First-principles data

With harmonic transition-state theory on r2SCAN+rVV10//rev-vdW-DF2, we obtain for the reaction Al(CH3)3* → Al(CH3)2* + CH3* on Mo(321) precovered with 5.4 Al per nm² (1.11 nm² cell) (remark: the same calculation in rev-vdW-DF2 missed its lab check on clean surfaces' barriers; the barrier may be too low, as DFT didn't follow the whole path; may be too fast, as any rise to the separated fragments isn't counted) a base-10 logarithm of the reactive sticking coefficient at 300 °C of 0.0.
Calculations on Cr incorporated on the Al sublattice (CrAl) in aluminum nitride (orientation-averaged, defect charge -1, spin moment 4 μ_B, concentration 1·10²⁰ cm⁻³, neglecting scattering by free electrons and holes) with PBEsol (partly with r2SCAN force constants) + T-matrix and Boltzmann transport (remark: the same calculation in r2SCAN missed its lab check on dopants that give free carriers; leaves out scattering by the defect's spin or reorientation; sensitive to a small gap between the defect's levels) yield a lattice thermal conductivity at 300 K with defect scattering from the mass difference only of 221 W m⁻¹ K⁻¹.
Calculations on a surface O atom (bonded to H and Si, and to Cu of the adsorbate; 0.1 Å above the adsorbate-free surface's top heavy atom) beside the adsorbed product of the step O-Cu(hfac)* + HCOOH → O-Cu(O2CH)* + Hhfac (earlier: Cu(hfac)2 binds at O-H and loses hfac as Hhfac) on (101) face of alpha-cristobalite SiO2 carrying 4.9 hydroxyls per square nanometre as single silanols (at a coverage of 0.61/nm²) with r2SCAN+rVV10 (remark: the product may have lower forms) yield an oxygen–hydrogen bond length of 0.96 Å, an oxygen–silicon bond length of 1.66 Å and a bond length between surface O and adsorbate Cu of 2.07 Å.
With LDA on r2SCAN+rVV10 geometries, we obtain for a free-standing (-111) slab of monoclinic (P21/c) Hf0.5Zr0.5O2 with 5 cation layers (ordering: alternating Hf/Zr planes, surface substitution: O → 2 F, substitutions per face per cell: 4, cell area: 44 Å²) (remark: not checked against measurements) a vacuum-level difference ΔE_vac between the two sides (absolute value) of 0.02 eV.